## LiCNS (R3m, No. 160)
PET-OMAD-S (machine-learned potential) results
shear modulus (Hill average): 7.43 GPa
Young's modulus (Hill average): 19.33 GPa
elastic constant C11: 19.30 GPa
elastic constant C12: 9.90 GPa
elastic constant C13: 8.38 GPa
elastic constant C33: 72.72 GPa

## Cu4SnSb10 (R3m)
PBEsol results
shear modulus (Hill average): 15.80 GPa
Young's modulus (Hill average): 40.82 GPa
elastic constant C11: 58.37 GPa
elastic constant C12: 23.98 GPa
elastic constant C13: 16.87 GPa
elastic constant C33: 61.99 GPa

## ordered In0.4Ga0.4Al0.2Sb (I-4m2, No. 119)
PET-OMat-S (machine-learned potential) results
shear modulus (Hill average): 22.38 GPa
Young's modulus (Hill average): 56.88 GPa
elastic constant C11: 74.85 GPa
elastic constant C12: 17.56 GPa
elastic constant C13: 31.89 GPa
elastic constant C33: 60.21 GPa

## ordered Hg0.75Zn0.25Se0.75Te0.25 (R3m, No. 160)
PET-OMAD-S (machine-learned potential) results
shear modulus (Hill average): 15.50 GPa
Young's modulus (Hill average): 42.05 GPa
elastic constant C11: 72.31 GPa
elastic constant C12: 35.50 GPa
elastic constant C13: 35.37 GPa
elastic constant C33: 83.81 GPa

## Pt-Pd compound Pt8Pd (I4/mmm, No. 139)
PET-OMat-S (machine-learned potential) results
shear modulus (Hill average): 40.95 GPa
Young's modulus (Hill average): 116.2 GPa
elastic constant C11: 307.2 GPa
elastic constant C12: 182.5 GPa
elastic constant C13: 227.3 GPa
elastic constant C33: 262.2 GPa

## Mg-Pt-Cu compound Mg4PtCu (I422, No. 97)
PBEsol results
shear modulus (Hill average): 29.68 GPa
Young's modulus (Hill average): 78.26 GPa
elastic constant C11: 95.66 GPa
elastic constant C12: 75.21 GPa
elastic constant C13: 41.52 GPa
elastic constant C33: 139.4 GPa

## ordered BaTeSe0.5S0.5 (P1, No. 1)
PBEsol results
shear modulus (Hill average): 7.96 GPa
Young's modulus (Hill average): 21.87 GPa
highest zone-centre vibration of the computed cell: 245.5 cm⁻¹
Poisson's ratio (Hill average): 0.374
longitudinal speed of sound in a polycrystal: 2.792 km/s
transverse speed of sound in a polycrystal: 1.254 km/s

## CoAg2SnSe4 (cobalt silver tin selenide) (I-4, No. 82)
PET-OMat-S (machine-learned potential) results
remark: not the ground state
shear modulus (Hill average): 16.39 GPa
Young's modulus (Hill average): 44.67 GPa
elastic constant C11: 67.99 GPa
elastic constant C12: 48.39 GPa
elastic constant C13: 47.27 GPa
elastic constant C33: 66.09 GPa